Computed values

[r²SCAN with HSE06 band edges] BaAl2O(BO3)2 (R32, rhombohedral), K atom occupying a Ba lattice site (K_Ba) (remark: further charges may be stable): (−/0) defect level above the top of the valence band = 1.52 eV, (−/0) defect level below the bottom of the conduction band = 4.86 eV
[r²SCAN with HSE06 band edges] Mg3SeS2 (Immm, orthorhombic), Cl atom occupying a S lattice site (Cl_S), optimal growth conditions for forming the defect (remark: further charges may be stable): energy of formation for net charge +1 with the electron chemical potential at the VBM = -2.08 eV, energy of formation for net charge 0 with the electron chemical potential at the VBM = 1.12 eV
[HSE06] hcp yttrium(III) hydride (P6_3cm, hexagonal), (11-20)-oriented surface, outermost layer half a plane of H, subsurface 3 H, from the bulk band edges: conduction band minimum below the vacuum level = 4.2 eV
[r²SCAN with HSE06 band edges] roterbärite (BiCuPdSe3), missing Se atom (v_Se), site 4a: 0.23 0.13 0.91 (remark: further charges may be stable): no-phonon line energy for electron trapping by the defect in charge state +1 = 0.71 eV, relaxation energy E_rel (electron capture, initial charge +1) = 0.46 eV, avg. phonon energy (e⁻ capture at q = +1) = 5 meV, Huang–Rhys factor (lower bound) for electron capture in the +1 charge state = 93.8, classical activation energy for non-radiative electron capture by a centre of charge +1 = 0.03 eV
[r2SCAN] Ru5Si3 (Pbam), neutral Si vacancy, site 4h at 0.13 0.86 0.5, Si-rich (remark: ends as Ru on Si's site beside a vacancy of Ru): E_form = 2.8 eV
[r2SCAN] Mg2Ni3Rh (R-3m), (0001) surface, ending in 3 Ni over Mg and, on the other side, ending in Mg over Rh: average surface energy = 1.77 J m-2, half the trace of the mean surface stress tensor (tensile positive) = 1.2 N/m
[r2SCAN] gamma-titanium monoaluminide: magnetization M = 0.0 μB per atom
[r²SCAN with HSE06 band edges] silver pyrotungstate (P-1, triclinic), Ag interstitial (Ag_i), chemical potentials set by the host's decomposition products (remark: further charges may be stable): defect formation energy E^f for a mid-gap Fermi level = 0.91 eV
[r²SCAN+rVV10 with HSE06 band edges] cinnabar (mercuric sulfide), La atom occupying a Hg lattice site (La_Hg), optimal growth conditions for forming the defect: energy of formation for net charge +1 with the electron chemical potential at the VBM = -0.10 eV, energy of formation for net charge -1 with the electron chemical potential at the VBM = 3.94 eV
[r²SCAN with HSE06 band edges] Ca2HfO4 (Pbam, orthorhombic), Ca-on-Hf antisite defect (Ca_Hf) (remark: further charges may be stable): avg. phonon energy (e⁻ capture at q = -1) = 56 meV
[r²SCAN with HSE06 band edges] Zn3InGaO6 (R3m, rhombohedral), In-on-Zn antisite defect (In_Zn), Wyckoff position 3a at (0, 0, 0.52), chemical potentials most favourable to the defect: defect formation energy E^f for a mid-gap Fermi level = -0.99 eV
[r²SCAN+rVV10] CdxMg1−xSe (x = 0.25) (P6_3mc, hexagonal), disordered solid solution: V/N = 27 Å3/atom